Simulation summary

anatase TiO2, vanadium at the Ti position, lowest-energy configuration for each charge state / HSE (remark: an unsure charge correction; the supercell may bias an open shell's anisotropy; not checked against measurements) / Fermi level above E_V at which the stable charge state changes between 0 and -1, for a hydrostatic volume change of +1.5%: 2.957 eV / (0/-1) charge transition level above the VBM at +2% biaxial strain in the (001) plane: 2.820 eV / CTL (0/-1) from the valence band edge at +1% strain, [100] uniaxial loading, most favourable orientation: 2.965 eV